Computed values

| Formula | Symmetry | System | Theory | Remark | Result | experiment |
|---|---|---|---|---|---|---|
| SrCaTiO4 | I4mm, #107 | - | r²SCAN | - | powder SHG coefficient 1.24 pm/V; max. d_SHG (all polarizations parallel) 1.47 pm/V; Miller's ratio 0.027 pm/V | - |
| copper selenate | Pnma, #62 | - | r²SCAN | - | ΔH_f -0.69 eV atom⁻¹ | CuSeO4 (phase not stated): formation enthalpy = -114.36 kcal/mol, or -0.82652 eV/atom (298 K) |
| SnNbMoO6 | P42nm, #102 | at a temperature of 300 K | r2SCAN+U | - | frequency at which the normalised accumulated lattice thermal conductivity reaches 50% 77 cm⁻¹; frequency at which the normalised accumulated lattice thermal conductivity reaches 90% 206 cm⁻¹ | - |
| 2H-cuprous ferrite | - | at a temperature of 600 K | r2SCAN+U | - | cutoff frequency for 50% of the phonon heat transport in 100 nm grains 111 cm⁻¹; cutoff frequency for 90% of the phonon heat transport in 100 nm grains 271 cm⁻¹ | - |
| TiCr5Ga2 | P-4m2 | at 600 K | r²SCAN | - | third- to second-order force ratio F_3/F_2 in percent at classical thermal displacements 20; percentage contribution of four-phonon processes to the scattering of heat-carrying phonons 21; percentage of κ_lat carried by phonon coherences 5 | - |
| AgSnSeF | P4/nmm, #129 | electron transport | r2SCAN+SOC | The undoped crystal's own electrons and holes change the coefficient by 10 μV/K or more up to 10¹⁸ per cm³ at 900 K, and the second set's often at heavier doping and lower temperature too. Those values hang on the gap, and on giving electrons and holes the same relaxation time. r2SCAN usually makes a gap too narrow. HSE06 gives these bands a gap of 1.60 eV | thermopower at 600 K for a doping level of 1e+18 cm⁻³ -688 uV/K; thermopower at 600 K for a doping level of 1e+19 cm⁻³ -491 uV/K; thermopower at 600 K for a doping level of 1e+20 cm⁻³ -298 uV/K; thermopower at 600 K for a doping level of 1e+21 cm⁻³ -120 uV/K | - |
| AsSBr | P21/c | at 300 K | r2SCAN+rVV10 | - | phononic part of the thermal conductivity 1.0 W m⁻¹ K⁻¹; monoisotopic lattice thermal conductivity 1.0 W m⁻¹ K⁻¹; polycrystalline lattice thermal conductivity (100 nm grain size) 0.86 W m⁻¹ K⁻¹; lattice thermal diffusivity 0.68 mm²/s; volumetric heat capacity at constant volume 1.48 MJ/(m³ K); anharmonic phonon linewidth as a percentage of phonon frequency (weighted by heat capacity) 2.0 | - |
| perovskite lanthanum tungsten nitride | - | - | r²SCAN | - | E_hull 0.0 meV atom⁻¹; crystal binding energy relative to isolated atoms 6.47 eV atom⁻¹; calculated density 9.34 g/cc; ΔE_f with SOC -1.209 eV atom⁻¹ | - |
| neodymium oxyselenide | P-3m1, #164 | at a temperature of 300 K | r²SCAN | - | cutoff frequency for 50% of the phonon heat transport in 100 nm grains 89 cm⁻¹; cutoff frequency for 90% of the phonon heat transport in 100 nm grains 141 cm⁻¹ | - |
| SrHfTeO6 | P-31c, #163 | - | r²SCAN | - | percent expansion of the a axis for 1% volume expansion 0.13; linear strain along c (%) per 1% increase in volume 0.73 | - |
| Sr3Lu4O9 | R3, #146 | - | r²SCAN | - | V/N 15.3 A^3/atom | - |
| pyrite-type MgSe2 | Pa-3, #205 | at a temperature of 600 K | r²SCAN | - | cutoff frequency for 50% of the phonon heat transport in 100 nm grains 69 cm⁻¹; cutoff frequency for 90% of the phonon heat transport in 100 nm grains 110 cm⁻¹ | - |